DFT results

r2SCAN predicts that Sr2Zn3 (Cmcm) has a mean Bader charge on strontium atoms of 1.29 e and a mean Bader charge on zinc atoms of -0.86 e. r2SCAN predicts that BaAgInGa2 (Imm2) (remark: metallic, and in good metals electrons carry most of the heat) has an electronic contribution to the thermal conductivity at 300 K (Wiedemann–Franz law) of 36 W m-1 K-1, a K/G of 1.90, a speed of longitudinal sound waves of 3.61 km/s, a transverse elastic wave velocity vt of 2.01 km/s, an average sound speed v_avg of 2.24 km/s, a θD of 229 K and a minimum lattice thermal conductivity of 0.50 W m-1 K-1.